dielectric-dependent range-separated hybrid r2SCAN run on free-standing 2H-MoS2 monolayer with Mg at the Mo site finished: most positive stable charge state = 1 e, most negative stable charge state = -2 e
HSE06 hybrid DFT run on MgO, lead-for-magnesium substitution (remark: a further charge may be stable) finished: highest stable charge state = 2 e, lowest stable charge state = 0.00 e